Calculated properties

crystal	space group	functional	remark	enthalpy of mixing ΔH_mix from the Fd-3m end members SnS2 and SnSe2 [meV atom⁻¹]
Sn4Se5S3	Cm	mBEEF	-	4.596
ordered SnSe1.75S0.25	R3m, rhombohedral	WC	doubtful: it includes the strain energy of another functional's geometry	1.954